First-principles data

crystal, symmetry, case, functional, effective mass of electrons [m0], observed
SiO2, C2/c, +1.5% uniaxial strain along [001], PBE, 0.55, "SiO2 (amorphous): electron mass 0.5 m_e (film, tunnelling effective mass, thermally grown thin oxide, Fowler-Nordheim tunnelling)"
ScGaN2, R-3m, "+1.5% uniaxial strain along [0001], other dimensions held", PBE, 0.52, -